Computed values

compound  space group  system  functional  remark  result
gaseous B(OMe)2  -  name: dimethoxoboron  binary-encounter-Bethe (BEB) theory on Hartree-Fock orbitals with an ωB97M-V threshold  not checked against measurements  total electron ionization (EI) cross-section maximum 10.0 Å²; E(σ_max) for electron-impact ionization 84 eV
clean Co(0001)  -  Ga atom (in C4H10Ga; bonded to 2 C, and to 3 Co of the surface) of reacted GaEt3 (split into C4H10Ga (on Co) and C2H5 (on Co)), coverage = 1.19/nm2  r2SCAN+rVV10  other products may be lower  length of the shortest gallium–carbon bond 2.00 angstrom; Ga-C bond length (max) 2.01 angstrom; shortest Ga(adsorbate)–Co(surface) bond length 2.44 angstrom; maximum bond length r_max(Ga–Co_surf) 2.68 angstrom; height h above the top non-H atom of the adsorbate-free slab 2.1 angstrom
pristine TiC(100)  -  reaction H2 → H* + H*, in-plane cell area 1.21 nm²  optB88-vdW//r2SCAN+rVV10  r2SCAN+rVV10 missed its lab check on barriers  reaction barrier from the adsorbed state 0.85 eV; transition-state level, with the zero of energy at the separated reactants 0.72 eV
the reaction SiHCl3* → SiCl3* + H* on Si-terminated HfSi(210) (axes b < c < a)  -  -  rev-vdW-DF2  not checked against measurements  reaction energy relative to isolated adsorbed species, without coadsorbate interactions -0.38 eV
a-In–Ga–Zn–O with cation ratio In:Ga:Zn = 1:1:2  -  Zn atom (with a share of the trapped electrons; neighbours O at 1.91, 1.98 and 2.08 Å; nearest metal Zn at 2.61 Å; 4.59 Å from the defect) at interstitial H (charge -1; as a hydroxyl; nearest metals In at 2.5 Å, In at 2.6 Å, Zn at 2.6 Å, Zn at 2.8 Å and In at 2.9 Å)  r2SCAN ΔSCF  not checked against measurements; a learned potential made the glass; metals trap two of the electrons, and in HSE06 such forms are almost never as stable as charge +1; without the cell's charged background, about 0.2 eV higher per unit of positive charge  zinc 2p core-level binding energy minus its mean value in the film without defects -0.24 eV
freestanding ZrO2 membrane with (100) faces and 8 cation layers, derived from the tetragonal P42/nmc polymorph  -  Miller indices referred to a 3.6 × 3.6 × 5.2 Å cell, NH substituted for O, 3 per 37 Å² surface cell on each side  PBEsol on r2SCAN+rVV10 geometries  not checked against measurements  total energy of the corresponding bulk phase relative to the bulk m-phase (P21/c) 78.7 meV per cation
gaseous Mo(CO)3(CNMe)  -  name: tricarbonyl(methyl isocyanide)molybdenum  ωB97M-V//ωB97X-D3(BJ)  -  r_rms of the extra electron's orbital in the relaxed anion 2.4 angstrom
SiH4 adsorbed on bare zinc-blende ZnS(110)  -  molecularly adsorbed at 0.82 per nm²  ωB97M-V//r2SCAN+rVV10  the same calculation in r2SCAN+rVV10 missed its lab check  adsorption energy, negative when adsorption is favourable -0.40 eV
a-SiO2 with a surface OH coverage of 4.1 per nm²  -  reaction O-H* + MoCl5 → O-MoCl4* + HCl at a full inhibitor layer of dichlorodimethylsilane (bound by SiMe2Cl2 + H* → SiC2H6Cl* + HCl; 2.8 per nm²), less one molecule per cell,, supercell area 1.45 nm², p_gas = 10 Pa  transition-state theory on HSE06-D3(BJ)//r2SCAN+rVV10  not checked against measurements; one patch of a glass that a learned potential made; the slab has a lower form; with estimated vibrations  Arrhenius activation energy at 400 °C, relative to the adsorbed state 0.87 eV; log10 of the rate constant from the adsorbed state in s⁻¹ at 400 °C 5.1; base-10 logarithm of the reverse rate coefficient in s⁻¹ at 400 °C 6.0; log10 of the reaction probability per surface collision at 400 °C -6.2
indium gallium zinc oxide  P2/m, no. 10  missing Zn atom, Ga and Zn ordered in rows, charge -1, spin 1/2, about Cs symmetry, nucleus: Zn with 4 O at 1.96 to 2.02 Å, 4.39 Å from the atom with the most spin  DD-PBE0 on HSE06 geometries  this charge is never the stable one; the isotropic part lacks core polarization  isotropic hyperfine coupling constant of ⁶⁷Zn -2.30 MHz; axial hyperfine parameter b(⁶⁷Zn) (where A∥ = a + 2b) 0.33 MHz
Cl diffusion along the Σ5 (310)[001] symmetric tilt grain boundary in bcc Mo  -  -  DFT (r2SCAN)  this method missed its lab check  barrier to chlorine migration by an interstitial or interstitialcy mechanism along [001] 1.02 eV; barrier to chlorine migration by an interstitial or interstitialcy mechanism along [1-30] 1.02 eV
zirconium  P6_3/mmc, no. 194  interstitial Ru atom  PBEsol on r2SCAN geometries  not checked against measurements  E_sol(Ru) vs. bulk Ru 0.86 eV
amorphous Ga-Zn mixed oxide with a molar Ga-to-Zn ratio of 2:1  -  Ga atom (neighbours O at 1.87, 1.87, 1.98 and 2.12 Å; H at 1.73 Å; nearest metal Zn at 3.02 Å; 1.63 Å from the defect) at an O vacancy holding two H (charge +2; as one H on metal and a hydroxyl; the missing O was bonded to 3 Ga; nearest metals Ga at 1.6 Å, Ga at 2.0 Å, Ga at 2.3 Å, Zn at 3.1 Å and Ga at 3.2 Å)  HSE06 ΔSCF on r2SCAN geometries  not checked against measurements; a learned potential made the glass; without the cell's charged background, about 0.2 eV higher per unit of positive charge  gallium 2p core-level binding energy minus its mean value in the film without defects 0.78 eV
gaseous LaBr2⁺  -  singlet, cation of: lanthanum dibromide  ωB97X-D3(BJ)  -  Hirshfeld atomic charge of La 1.28 e; q_Hirshfeld per Br atom -0.14 e
reactant complex of the gas-phase abstraction Ni(dmap)2 + H → Ni(CH3N(CH2)CH2CH(CH3)O)(dmap) + H2  -  doublet; dmap: 1-dimethylamino-2-propoxide  PBE0-D3(BJ)//ωB97X-D3(BJ)  not checked against measurements  H(298 K) − ΣH(free reactants, 298 K) -82.3 kJ/mol
amorphous In-Ga oxide (In:Ga = 1:5)  -  Ga atom (neighbours O at 1.84, 1.88, 1.92 and 1.92 Å; nearest metal Ga at 2.99 Å; 1.81 Å from the defect) at an O vacancy (charge +1; the missing O was bonded to 3 Ga; nearest metals Ga at 1.8 Å, Ga at 1.8 Å, Ga at 2.1 Å, Ga at 3.6 Å and Ga at 3.7 Å)  DFT (r2SCAN)  a learned potential made the glass; this form is never the stable one in HSE06  s contribution to the local spin moment in the PAW sphere 0.008 electrons; n_p↑ − n_p↓ within the atomic PAW sphere 0.008 electrons; d-orbital spin population in the atom's PAW sphere 0.006 electrons